According to HSE06 hybrid DFT, trigonal SnZr2Se6 [P-31m] has a theoretical band gap Eg of 0.5 eV.